Calculated properties

Formula; Space group; Case; Theory; Remark; Substitution energy [eV]
Ga6P5As; P31m; Ge substituting for P (site 1 of 2), 1 in 15; mBEEF; doubtful: it includes the strain energy of another functional's geometry; 1.88
Ge3S2Se; P2_1/m; P substitutional on S (site 2 of 2), 1 of 8 replaced; LDA; doubtful: it includes the strain energy of another functional's geometry; 1.07
orthorhombic dicobalt silicide; -; Ge substitutional on Co (site 1 of 2), 1 of 16 replaced; MACE-MPA-0 (machine-learned potential); -; 0.97
titanium tin platinum selenide (TiSnPt2Se8); P-1; Cl substitutional on Se (site 4 of 4), 1 of 16 replaced; PET-OMAD-S (machine-learned potential); doubtful: it includes the strain energy of another functional's geometry; -0.86
yttrium platinum germanide (YPt2Ge); Pnma; Si substitutional on Ge, 1 of 8 replaced; r²SCAN+SOC; doubtful: it includes the strain energy of another functional's geometry; -0.61
full-Heusler HfNi2Sn; Fm-3m; W substituting for Hf, 1 in 8; GGA-PBEsol; doubtful; 2.63
Mg2ScPd2 intermetallic; P-3m1; Zn substitutional on Mg, 1 of 12 replaced; r²SCAN; -; 0.18
t-hafnium dioxide; -; Bi substitutional on Hf, 1 of 16 replaced; r²SCAN; doubtful: two programs disagree under PBEsol; 8.92
LaLuO3; Pnma; Hf substituting for Lu, 1 in 8; HSE; doubtful: two programs disagree under PBEsol; 2.01
NbIrNiZn intermetallic; I-4m2; Cu substitutional on Ni, 1 of 8 replaced; r²SCAN; -; 0.71
magnesium zinc oxide (Mg5ZnO6); R32; H substitutional on O (site 1 of 3), 1 of 24 replaced; MACE-MPA-0 (machine-learned potential); -; 5.30
MoAl5 intermetallic; P6_322; Be substitutional on Al (site 1 of 3), 1 of 40 replaced; r²SCAN+SOC; doubtful: it includes the strain energy of another functional's geometry; 0.89
zinc indium tin oxide (ZnIn2SnO6); R3; Bi substitutional on Sn, 1 of 7 replaced; rMS-RPBEl; doubtful: it includes the strain energy of another functional's geometry; 2.62
beta-gallium(II) selenide; P6_3/mmc; Ir substitutional on Ga, 1 of 16 replaced; PET-OMat-S+D3(BJ) (machine-learned potential); -; 2.74
Zr3AlC2 MAX phase; P63/mmc; Ca substituting for Zr (6-fold site), 1 in 18; LDA; doubtful: it includes the strain energy of another functional's geometry; 3.75
Ti2Ni; Fd-3m; Hf substituting for Ti (6-fold site), 1 in 16; rev-vdW-DF2; doubtful: it includes the strain energy of another functional's geometry; 0.21